{"formula": "sapphire (aluminum(III) oxide)", "case": "Va_Al–Si_Al, charge +1, spin 3/2, about C3 symmetry, nucleus: Al with 6 O at 1.82 to 2.00 Å, 1.93 Å from the atom with the most spin, mean of 3 alike", "xc": "r²SCAN on HSE06 geometries", "remark": "the ground state is unsure; the isotropic part lacks core polarization", "isotropic ²⁷Al hyperfine coupling a [MHz]": -7.32, "axial ²⁷Al hyperfine coupling b (A∥ = a + 2b) [MHz]": 0.38}
{"formula": "aluminium nitride (AlN)", "case": "H_i–Va_Al, charge 0, spin 1, about Cs symmetry, nucleus: Al with 4 N at 1.87 to 1.89 Å, 1.87 Å from the atom with the most spin, mean of 2 alike, the lower in isotropic coupling's size of 2 such", "xc": "PBEsol on HSE06 geometries", "remark": "the isotropic part lacks core polarization", "isotropic ²⁷Al hyperfine coupling a [MHz]": -10.7, "axial ²⁷Al hyperfine coupling b (A∥ = a + 2b) [MHz]": 0.33}